Calculated properties

Cu2Al2SeS3 (C2) | HSE06 | κ_L along the highest-κ_L direction (BTE, HSE06, 300 K) 5.81 W/m-K
hafnium trisulphide (HfS3) (P21/m), temperature: 300 | HSE06+D3 | κ_L along the highest-κ_L direction (BTE, HSE06, 300 K) 26.22 W/m-K | HSE06-BTE average κ_lat at 300 K with no isotope scattering 14.12 W/m-K | relative contribution of four-phonon processes to the scattering of heat-carrying modes at 300 K, from the Boltzmann transport equation with HSE06 8.7 % | phonon mean free path at 50% cumulative lattice thermal conductivity at 300 K (BTE, HSE06) 83.9 nm | κ_L along a at 300 K (HSE06, BTE) 13.39 W/m-K | b-axis lattice thermal conductivity at 300 K (HSE06, phonon BTE) 26.22 W/m-K
AlGeO3 (P-31m) | HSE06 | κ_L along the highest-κ_L direction (BTE, HSE06, 300 K) 50.64 W/m-K
calcium monoaluminate (CaAl2O4) (P21/m) | HSE06 | κ_L along the highest-κ_L direction (BTE, HSE06, 300 K) 20.89 W/m-K
GaZrSe (P4/nmm), temperature: 300, grain: 1 | HSE06 (remark: without scattering by electrons; metallic, and in good metals electrons carry most of the heat; the lattice part leaves out scattering by electrons, so may be too high) | κ_L along the highest-κ_L direction (BTE, HSE06, 300 K) 13.82 W/m-K | HSE06-BTE average κ_lat at 300 K with no isotope scattering 11.70 W/m-K | κ_L along a at 300 K (HSE06, BTE) 13.82 W/m-K | b-axis lattice thermal conductivity at 300 K (HSE06, phonon BTE) 13.82 W/m-K | κ_L along c at 300 K (HSE06, phonon BTE) 5.17 W/m-K
SrGe(BO3)2 (R-3) | HSE06 | κ_L along the highest-κ_L direction (BTE, HSE06, 300 K) 11.09 W/m-K
Ti2VO4 (C2/m), temperature: 300 | HSE06 (remark: without scattering by spins) | κ_L along the highest-κ_L direction (BTE, HSE06, 300 K) 21.56 W/m-K | HSE06-BTE average κ_lat at 300 K with no isotope scattering 18.36 W/m-K | κ_L along a at 300 K (HSE06, BTE) 13.09 W/m-K | b-axis lattice thermal conductivity at 300 K (HSE06, phonon BTE) 19.85 W/m-K | κ_L along c at 300 K (HSE06, phonon BTE) 21.13 W/m-K
germanium(II) oxide (GeO) (P212121) | HSE06 | κ_L along the highest-κ_L direction (BTE, HSE06, 300 K) 2.86 W/m-K
ZrSnO4 (Cmmm), temperature: 300 | HSE06 | κ_L along the highest-κ_L direction (BTE, HSE06, 300 K) 40.31 W/m-K | HSE06-BTE average κ_lat at 300 K with no isotope scattering 31.34 W/m-K | relative contribution of four-phonon processes to the scattering of heat-carrying modes at 300 K, from the Boltzmann transport equation with HSE06 3.4 % | phonon mean free path at 50% cumulative lattice thermal conductivity at 300 K (BTE, HSE06) 63.6 nm | κ_L along a at 300 K (HSE06, BTE) 24.85 W/m-K | b-axis lattice thermal conductivity at 300 K (HSE06, phonon BTE) 26.20 W/m-K
Tb2TeS2 (Pnma), temperature: 300 | HSE06 | κ_L along the highest-κ_L direction (BTE, HSE06, 300 K) 2.92 W/m-K | HSE06-BTE average κ_lat at 300 K with no isotope scattering 2.00 W/m-K | relative contribution of four-phonon processes to the scattering of heat-carrying modes at 300 K, from the Boltzmann transport equation with HSE06 7.4 % | phonon mean free path at 50% cumulative lattice thermal conductivity at 300 K (BTE, HSE06) 10.8 nm | κ_L along a at 300 K (HSE06, BTE) 1.43 W/m-K | b-axis lattice thermal conductivity at 300 K (HSE06, phonon BTE) 2.92 W/m-K
SrMg2Bi2 (P-3m1), temperature: 300 | HSE06 | κ_L along the highest-κ_L direction (BTE, HSE06, 300 K) 4.72 W/m-K | HSE06-BTE average κ_lat at 300 K with no isotope scattering 4.69 W/m-K | relative contribution of four-phonon processes to the scattering of heat-carrying modes at 300 K, from the Boltzmann transport equation with HSE06 12.7 % | phonon mean free path at 50% cumulative lattice thermal conductivity at 300 K (BTE, HSE06) 33.6 nm | κ_L along a at 300 K (HSE06, BTE) 4.72 W/m-K | b-axis lattice thermal conductivity at 300 K (HSE06, phonon BTE) 4.72 W/m-K
Mg2GaAsN4 (Pmn21) | HSE06 | κ_L along the highest-κ_L direction (BTE, HSE06, 300 K) 68.55 W/m-K
MgBe2Te3 (Cmc21), temperature: 300 | HSE06 | κ_L along the highest-κ_L direction (BTE, HSE06, 300 K) 19.01 W/m-K | HSE06-BTE average κ_lat at 300 K with no isotope scattering 20.79 W/m-K | relative contribution of four-phonon processes to the scattering of heat-carrying modes at 300 K, from the Boltzmann transport equation with HSE06 11.9 % | phonon mean free path at 50% cumulative lattice thermal conductivity at 300 K (BTE, HSE06) 128.5 nm | κ_L along a at 300 K (HSE06, BTE) 15.93 W/m-K | b-axis lattice thermal conductivity at 300 K (HSE06, phonon BTE) 17.49 W/m-K
ordered ZnSn0.5Ge0.5P2 (I-4) | HSE06 | κ_L along the highest-κ_L direction (BTE, HSE06, 300 K) 33.00 W/m-K
scheelite-type barium molybdate(VI) (I41/a) | HSE06 | κ_L along the highest-κ_L direction (BTE, HSE06, 300 K) 2.28 W/m-K
ordered Mg0.5Zn0.5O (P3m1), temperature: 300 | HSE06 | κ_L along the highest-κ_L direction (BTE, HSE06, 300 K) 55.28 W/m-K | HSE06-BTE average κ_lat at 300 K with no isotope scattering 54.01 W/m-K | relative contribution of four-phonon processes to the scattering of heat-carrying modes at 300 K, from the Boltzmann transport equation with HSE06 5.9 % | phonon mean free path at 50% cumulative lattice thermal conductivity at 300 K (BTE, HSE06) 98.7 nm | κ_L along a at 300 K (HSE06, BTE) 55.28 W/m-K | b-axis lattice thermal conductivity at 300 K (HSE06, phonon BTE) 55.28 W/m-K
chalcopyrite BeSiAs2 (I-42d) | HSE06 | κ_L along the highest-κ_L direction (BTE, HSE06, 300 K) 140.45 W/m-K
lanthanum oxysulphate (La2O2(SO4)) (C2/c) | HSE06 | κ_L along the highest-κ_L direction (BTE, HSE06, 300 K) 3.74 W/m-K
ordered CdTe0.8S0.2 (I-4), temperature: 300 | HSE06 | κ_L along the highest-κ_L direction (BTE, HSE06, 300 K) 5.05 W/m-K | HSE06-BTE average κ_lat at 300 K with no isotope scattering 4.89 W/m-K | relative contribution of four-phonon processes to the scattering of heat-carrying modes at 300 K, from the Boltzmann transport equation with HSE06 18.6 % | phonon mean free path at 50% cumulative lattice thermal conductivity at 300 K (BTE, HSE06) 234.4 nm | κ_L along a at 300 K (HSE06, BTE) 5.05 W/m-K | b-axis lattice thermal conductivity at 300 K (HSE06, phonon BTE) 5.05 W/m-K
ordered Mg0.125Zn0.875O (P3m1) | HSE06 | κ_L along the highest-κ_L direction (BTE, HSE06, 300 K) 37.05 W/m-K
zinc-blende aluminium antimonide, temperature: 300 | HSE06 | κ_L along the highest-κ_L direction (BTE, HSE06, 300 K) 60.57 W/m-K | HSE06-BTE average κ_lat at 300 K with no isotope scattering 63.84 W/m-K | relative contribution of four-phonon processes to the scattering of heat-carrying modes at 300 K, from the Boltzmann transport equation with HSE06 22.9 % | phonon mean free path at 50% cumulative lattice thermal conductivity at 300 K (BTE, HSE06) 339.4 nm | κ_L along a at 300 K (HSE06, BTE) 60.57 W/m-K | b-axis lattice thermal conductivity at 300 K (HSE06, phonon BTE) 60.57 W/m-K; vs experiment: thermal conductivity = 0.57 W/(cm K) (300 K, lattice part)
LaY3Sc4O12 (Pm) | HSE06 | κ_L along the highest-κ_L direction (BTE, HSE06, 300 K) 2.94 W/m-K
PbTi2O6 (Pbcn), temperature: 300, grain: 20 | HSE06 | κ_L along the highest-κ_L direction (BTE, HSE06, 300 K) 4.56 W/m-K | HSE06-BTE average κ_lat at 300 K with no isotope scattering 3.96 W/m-K | relative contribution of four-phonon processes to the scattering of heat-carrying modes at 300 K, from the Boltzmann transport equation with HSE06 5.5 % | phonon mean free path at 50% cumulative lattice thermal conductivity at 300 K (BTE, HSE06) 35.9 nm | κ_L along a at 300 K (HSE06, BTE) 4.14 W/m-K | b-axis lattice thermal conductivity at 300 K (HSE06, phonon BTE) 3.07 W/m-K
perovskite RbUO3, temperature: 300 | HSE06 (remark: without scattering by spins) | κ_L along the highest-κ_L direction (BTE, HSE06, 300 K) 5.88 W/m-K | HSE06-BTE average κ_lat at 300 K with no isotope scattering 5.91 W/m-K | κ_L along a at 300 K (HSE06, BTE) 5.88 W/m-K | b-axis lattice thermal conductivity at 300 K (HSE06, phonon BTE) 5.88 W/m-K | κ_L along c at 300 K (HSE06, phonon BTE) 5.88 W/m-K